DFT results

Mn2As in P4/nmm by r²SCAN => density 6.52 g/cm^3, energy above the convex hull of competing phases -20 meV/atom, E_coh 3.47 eV atom⁻¹, DOS(EF) 0.42 per eV per atom
Na8Cd3S7 in Imm2 by r²SCAN => density 2.74 g/cm^3, energy above the convex hull of competing phases 47 meV/atom, E_coh 2.90 eV atom⁻¹
RbNaHfTe3 in C2/c by r2SCAN+rVV10 => density 5.06 g/cm^3, energy above the convex hull of competing phases 46 meV/atom, E_coh 3.78 eV atom⁻¹
SrLaMgReO6 in P2_1 by r²SCAN => density 7.13 g/cm^3, energy above the convex hull of competing phases 33 meV/atom, E_coh 6.05 eV atom⁻¹, DOS(EF) 0.05 per eV per atom